DFT results

Calculations on Ru2Al3 intermetallic (space group I4/mmm) (Os2Al3-type structure, in shear on (110) along [1-10], other stresses relaxed) with DFT (PBEsol) yield a true shear stress (at 17.5% shear strain) of 14.3 GPa, a true shear stress (at 18.4% shear strain) of 14.1 GPa, a true shear stress (at 19.2% shear strain) of 13.6 GPa and a true shear stress (at 21% shear strain) of 12.6 GPa. With r2SCAN+rVV10//rev-vdW-DF2, we obtain for the reaction CoCp(CO)2* → Co(cyclo[CCHCHCHCH])(CO)2* + H* on Si-terminated CoSi2(111) precovered with 6.1 I per nm² (1.49 nm² cell) (remark: the same calculation in rev-vdW-DF2 missed its lab check on clean surfaces' barriers; the layer rearranges into a higher form than its reference, and a lower one may exist; the search may have missed a lower arrangement of the layer; it binds differently on the clean surface) an energy of the transition state less that on the clean surface, both relative to the gas of 2.01 eV.